Calculated properties

HISS predicts that Co3Ni intermetallic (space group P63/mmc, no. 194) (remark: doubtful: the cells may be in different spin or electronic states, so their differences needn't come from the stated change) has a density of states N(E) averaged over approximately E_F ± 0.2 eV of 0.263 states/eV per atom, a degree of spin polarisation around E_F of -27.28 % and a maximum spin magnetic moment on a single atom of 2.100 μ_B.
r2SCAN meta-GGA predicts that Ir_Pt in Pt2NiZn intermetallic (space group I4/mmm, no. 139) (1 in 16) has a cell length a of 3.929 angstrom, a lattice parameter c of 7.076 angstrom, a ⟨d_NN⟩ (dopant site, 12-fold coordination) of 2.672 angstrom and a change in cell volume per atom of -0.103 %.